Within r²SCAN+U, a statistically disordered mixed crystal of (VxGa1−x)2O3 (x = 0.125) [R-3c] is found to have a formation energy of -2.19 eV/atom.
Within r²SCAN+rVV10, ScTeI [Pmmn] is found to have an exfoliation energy normalised by in-plane area of 14.8 meV Å⁻², an E_exf of 59 meV/atom and a monolayer E_vac − E_VBM of 5.49 eV.
La(i) migration in ZnTe (q = +3) was studied in RPA+ on HSE06's orbitals (remark: The r2SCAN search in the smaller supercell gave a path whose top lies 0.3 eV above this path's highest saddle in that same cell; this method missed its lab check), where its migration energy Em for 3D transport equals 0.58 eV.
An O-for-P substitution (O(P)) in orthorhombic SiP2 [Pbam] (at (x, y, z) = (0.17, 0.3, 0), Wyckoff 4g) was studied in HSE06, where its (0/+1) CTL above the VBM equals 1.11 eV, its (0/+1) CTL below the CBM equals 0.77 eV, its (-1/0) CTL above the VBM equals 1.52 eV and its (-1/0) CTL below the CBM equals 0.36 eV.
Within r²SCAN+rVV10 with HSE06 band edges, a N-for-Se substitution (N(Se)) in Mg2P2Se6 [R-3] is found to have a number of unpaired electrons (q = 0) of 1 and a number of unpaired electrons (q = -1) of 0.00.
Within HSE06, a Si-for-Ga substitution (Si(Ga)) in Ag2Ga2SeS3 [C2] is found to have a (0/+1) CTL above the VBM of 2.00 eV and a (0/+1) CTL below the CBM of 0.03 eV.
Cl on O's site in Bi10Mo3O24 [C2] (site 4c at 0.18 0.14 0.84) was studied in r²SCAN with HSE06 band edges (remark: further charges may be stable), where its number of unpaired electrons (q = +1) equals 0.00 and its number of unpaired electrons (q = 0) equals 1.
Within r²SCAN with HSE06 band edges, a N antisite on the Si site (N(Si)) in BaSi2O2N2 [Pbcn] (at the allowed chemical potentials that minimize its formation energy) is found to have a defect formation energy at the valence band maximum (q = +1) of 7.07 eV, a defect formation energy at the valence band maximum (q = 0) of 10.02 eV, a defect formation energy at the valence band maximum (q = -1) of 11.95 eV, a defect formation energy at the valence band maximum (q = -2) of 15.29 eV and a defect formation energy at the valence band maximum (q = -3) of 19.70 eV.
Within r2SCAN, the (10-11) Sr6CaSn(BO3)6 surface [R-3] (top layer Sr, then 2 O, from the bulk band edges) is found to have an IP of 4.93 eV.
The (001) surface of Zn3BeSe4 [I-42m] (ending in half a plane of Zn over 2 Se, from the bulk band edges) was studied in HSE06, where its electron affinity χ equals 2.91 eV.
Within r2SCAN, a statistically disordered mixed crystal of Cu2CdSiSe0.417S3.583 [Pmn2_1] is found to have a mixing energy of 2.5 meV/atom, an alloy interaction parameter of 0.053 eV per shared site, a ρ of 4.44 g/cc and a relative volume deviation from Vegard's law of 0.0 %.
the (100) Y3Co2Ge3 surface [Cmcm] (top layer Y3Co2Ge3, then Y3Co2Ge3) was studied in r2SCAN, where its outward displacement of the outermost Y atoms relative to the slab centre equals -0.03 Å and its outward displacement of the outermost Co atoms relative to the slab centre equals -0.07 Å.